Computed values

Task: estimate the HSE06 on r2SCAN geometries result for a metal with a share of the trapped electrons at an O vacancy (charge 0) in a-InGaZnO4 cooled at a rate of 3 × 10¹² K/s (remark: such values missed their lab check; a learned potential made the glass).
Answer: mean abs(C_Q) of ⁷¹Ga for 19 sites with Ga as that atom 22.8 MHz, minimum absolute ⁷¹Ga quadrupolar coupling constant C_Q among 19 sites where that atom is Ga 11.6 MHz, ⁷¹Ga nuclear quadrupole coupling constant C_Q (largest absolute value, 19 sites with Ga in that position) 49.6 MHz and standard deviation (1σ) of the magnitude of the ⁷¹Ga quadrupolar coupling constant C_Q over 19 sites where that atom is Ga 9.0 MHz